DFT results

At the DFT-r2SCAN level, Li₃Rh₄As (space group R3̄m, #166) shows an electrical resistivity at 300 K of 14 μΩ-cm. At the DFT-r2SCAN level, CaMg₂ (space group Fd3̄m, #227) shows an electrical resistivity at 300 K of 9 μΩ-cm. At the DFT-r2SCAN level, alpha-Rh₂As shows an electrical resistivity at 300 K of 5 μΩ-cm. At the DFT-r2SCAN level, Ti2TaC3 (space group P-3m1) shows an electrical resistivity at 300 K of 16 μΩ-cm. According to DFT-r2SCAN, V₂MoN₃ (space group P6̄2m, #189) has an electrical resistivity at 300 K of 12 μΩ-cm. At the DFT-PBEsol level, KHg (space group P1̄, #2) shows an electrical resistivity at 300 K of 45 μΩ-cm. At the DFT-PBEsol level, ScZrN₂ (space group I4₁/amd, #141) shows an electrical resistivity at 300 K of 12 μΩ-cm. According to DFT-r2SCAN, AlB2-type BaGa2 (space group P6/mmm) has an electrical resistivity at 300 K of 84 μΩ-cm. According to DFT-r2SCAN, Ti₂Nb₂C₃Cl₂ (space group P3̄m1, #164) has an electrical resistivity at 300 K of 85 μΩ-cm. At the DFT-PBEsol level, NaPt₃O₆ (space group Cmmm, #65) shows an electrical resistivity at 300 K of 16 μΩ-cm. According to DFT-PBEsol, MoRuB₄ (space group Pmmn, #59) has an electrical resistivity at 300 K of 10 μΩ-cm. At the DFT-r2SCAN level, Ti₇Cd₃C₄ (space group R3̄m, #166) shows an electrical resistivity at 300 K of 31 μΩ-cm. According to DFT-r2SCAN, Sm₃Pd₄As₄ (space group Immm, #71) has an electrical resistivity at 300 K of 81 μΩ-cm. At the DFT-r2SCAN level, Zr5ReOs4 (space group P4/m) shows an electrical resistivity at 300 K of 4 μΩ-cm. At the DFT-r2SCAN level, Ti₃VMoC₅ (space group R3m, #160) shows an electrical resistivity at 300 K of 56 μΩ-cm. At the DFT-PBEsol level, NiP₂ (space group Pnnm, #58) shows an electrical resistivity at 300 K of 20 μΩ-cm.